hydroxylated monoclinic HfO2(-111), with 2.3 terminal OH and 2.3 bridging OH per nm², reaction [C4H9S]* + HfCl4 → Cl* + [C4H9S]HfCl3* at a full inhibitor layer of butanethiol (bound by BuSH + OH* → C4H9S* + H2O; 3.8 per nm²), 1.31 nm² cell; ωB97M-V//r2SCAN+rVV10 (remark: not checked against measurements; the top may be a constrained point on the way into the layer; the top of the way in, as none of the reaction's own was located); transition-state energy relative to the separated reactants: -0.52 eV